DFT results

gallium zinc oxide (amorphous, 1 Ga per 2 Zn), O atom (bonded to 2 Ga and 1 Zn; 3.06 Å from the defect) at an O vacancy (charge 0; the missing O was bonded to 2 Ga and 2 Zn; nearest metals Ga at 1.6 Å, Ga at 1.7 Å, Zn at 2.6 Å, Zn at 2.8 Å and Zn at 3.3 Å)
functional: DFT (r2SCAN)
remark: not checked against measurements; a learned potential made the glass; includes a lasting rearrangement of the glass; with the core hole its sign may differ
initial-state O 1s binding-energy shift (relative to its element's mean in the defect-free film): 0.21 eV
initial-state O 1s binding-energy shift (relative to the same atom without the defect): -0.26 eV

HfO2, orthorhombic Pbca, antipolar, V_O site fraction 3.12%, uncompensated, epitaxially matched to polar-phase (111) at -2% in-plane biaxial strain, oriented to minimize its own energy, Hf32O62 cell
functional: DFT-LDA
remark: not checked against measurements
energy relative to the polar Pca21 film: -26.4 meV per formula unit

(101) face of alpha-cristobalite SiO2 carrying 4.9 hydroxyls per square nanometre as single silanols, N atom (in C16H36MgN4; bonded to 2 C and Mg; one of 2 alike) of reacted bis(N,N'-diisopropylacetamidinato)magnesium (turned into C16H36MgN4 (with H2 from the slab, on O)), 0.61 nm⁻² coverage
functional: HSE06 ΔSCF on r2SCAN+rVV10 geometries
remark: its lab check passed, but had no case like this; other products may be lower
core-level N 1s binding energy (from the vacuum level of the adsorbate-free surface, calibrated to one measured line): 404.15 eV

Cr on Zr's site in free-standing monolayer 1T-ZrSe2
functional: rev-vdW-DF2
most stable charge with Fermi level in mid gap: -1 e